{"compound": "Nb2TeO7", "space_group": "No. 14", "method": "DFT-HSE06", "computed bandgap [eV]": 3.00}
{"compound": "Na2SnO2", "space_group": "No. 14", "method": "DFT-HSE06", "computed bandgap [eV]": 2.76}
{"compound": "TiGe2N4", "space_group": "No. 148", "method": "DFT-HSE06", "computed bandgap [eV]": 3.31}
{"compound": "Ca3GeN3", "space_group": "No. 148", "method": "DFT-HSE06", "computed bandgap [eV]": 1.26}
{"compound": "InSiTe3", "space_group": "No. 162", "method": "DFT-HSE06", "computed bandgap [eV]": 0.95}
{"compound": "HfH", "space_group": "No. 166", "method": "DFT-r2SCAN", "computed bandgap [eV]": 0.00}
{"compound": "RbSn3As3", "space_group": "No. 62", "method": "DFT-HSE06", "computed bandgap [eV]": 0.98}
{"compound": "Cd3TeO6", "space_group": "No. 14", "method": "r2SCAN+rVV10", "computed bandgap [eV]": 1.38}